First-principles data

Cs2LiGaCl6 (space group R-3m)
functional: r2SCAN+D3(BJ)
remark: doubtful: it includes the strain energy of another functional's geometry
energy of formation: -1.97 eV/atom

Si7C (space group P-43m), F-for-C substitution, 1 in 4
functional: DFT (LDA)
density of states within about 0.4 eV of the Fermi level: 0.181 states/eV per atom

HfSiC2 (11-20) surface (space group P3m1), 5.0 Å film
functional: PET-OMAD-S (machine-learned potential)
surface energy: 1.80 J/m2

BiSi2NbO8 (space group I-4m2), (100) surface, 6.9 Å film
functional: MACE-MPA-0+D3(BJ) (machine-learned potential)
surface energy: 0.74 J/m2

beta-TaNO (0 0 1) surface, 10.2 Å film
functional: DFT-PBEsol
electron affinity: 5.19 eV

TaMoS4 (space group P-6m2), neutral S-on-Mo antisite defect, 24-atom cell
functional: PBE+D3(BJ)
mean outward shift of the defect site's first shell of neighbours: 0.050 Å
largest shift of a host atom: 0.079 Å

6H-carborundum, P-for-C substitution (site 1 of 3), 1 in 24
functional: DFT-PBEsol
remark: doubtful
net spin moment of the cell: 0.375 μB
largest spin moment on one atom: 0.014 μB

InGaAlN3 (space group Cm), neutral N vacancy (next to 1 Al, 2 Ga and 1 In), 36-atom cell, from the pure elements
functional: PET-OMat-S (machine-learned potential)
defect formation energy: 2.31 eV

zinc-blende SnGe (1 1 0) surface, 4.4 Å film, hydrogen-capped
functional: DFT (LDA)
remark: doubtful: it includes the strain energy of another functional's geometry
surface energy relative to the bulk and H2 molecules: 0.262 J/m²

aluminium nitride (space group F-43m), O-for-N substitution, 1 in 27
functional: DFT-PBEsol
remark: doubtful
net spin moment of the cell: 0.329 μB
largest spin moment on one atom: 0.002 μB

Pt4SSe7, two-dimensional structure
functional: DFT-HSE06
remark: doubtful
ionization energy: 6.16 eV

Cd2AsCl (11-20) surface (space group R3m), 4.4 Å film
functional: PBE+D3(BJ)
ionization energy: 5.54 eV